First-principles data

Formula & Symmetry & Case & Functional & Remark & Principal ¹¹B hyperfine coupling constant of smallest magnitude [MHz] & Principal ¹¹B hyperfine coupling constant with the second-largest absolute value [MHz] & ¹¹B hyperfine tensor eigenvalue of largest magnitude [MHz] & Core contribution to A$_{iso}$(¹¹B) [MHz] \\
\hline
h-BN & P63/mmc & O on N's site next to a vacancy of B, at the measured lattice, charge 0, spin 1, about C2v symmetry, nucleus: B with 3 N at 1.44 to 1.45 Å, 3.7 Å from the atom with the most spin, mean of 2 alike, the lower in isotropic coupling's size of 2 such & hybrid DFT (HSE06) & in a test radical the isotropic part was over 25% off the all-electron value & 3.74 & 3.90 & 6.08 & -0.30 \\